Simulation summary

At the r2SCAN level, ordered PtIn0.75Ga0.25 in P21/m, #11 (slab: large) shows an energy of hydrogen adsorption with the regularized-restored SCAN (r²SCAN) functional of -0.39 eV, an energy of sulfur adsorption with the regularized-restored SCAN (r²SCAN) functional of -0.17 eV and a r2SCAN adsorption energy of H relative to that of S of -0.22 eV.
At the r2SCAN level, Ge5 K1 Ru2 in I4/mcm, #140 shows a calculated density of 5.51 g/cm^3, an energy relative to competing phases of 298 meV/atom, a cohesion energy of 4.08 eV per atom and a DOS(EF) of 0.65 per eV per atom.
At the HSE06 level, Al1 Ca1 N3 Sn1 in Pmc21, #26 shows a cell volume per atom of 14.1 A^3/atom.
At the r2SCAN+rVV10 level, Be1 Br2 Cl2 Hg2 in C2, #5 shows a calculated density of 5.87 g/cm^3, an energy relative to competing phases of 71 meV/atom and a cohesion energy of 2.51 eV per atom.
According to r2SCAN+rVV10, the (10-13) surface of ArXe35 in P-6m2 has a specific surface energy of 0.07 J/m2.
At the PBEsol level, B6 Re5 in P63/mmc, #194 shows a magnetic moment per atom of 0.00 μ_B/atom.
At the the study of doping limits (r2SCAN, against HSE06's band edges) level, zinc-blende aluminum antimonide shows a p-type Fermi level limit above Ev of -0.58 eV and an upper limit of the Fermi level under n-type doping, measured down from the CBM of -0.04 eV.
According to r2SCAN+rVV10, hafnium oxysulfide (HfOS) in P4/nmm, #129 has a shear modulus G of 102 GPa and a Young's modulus E of 260 GPa.
According to r2SCAN+rVV10, the (010) ordered Hf0.5Ti1.5N surface in Amm2, #38 has a vacuum work function of 3.70 eV.
At the LDA level, Al6 Be2 O18 Rb1 Sc1 V2 in R-3m, #166 (compare: mixture) shows a LDA equilibrium volume of 10.53 A^3/atom and an E_f (LDA) of -3.149 eV per atom.
At the r2SCAN level, ordered Mg0.75Zn0.25O in Cmmm, #65 shows a calculated density of 4.46 g/cm^3, an energy relative to competing phases of 22 meV/atom and a cohesion energy of 4.86 eV per atom.
At the r2SCAN level, the (100) surface of Zn2GeS4 in I-42m shows a specific surface energy of 0.45 J/m2.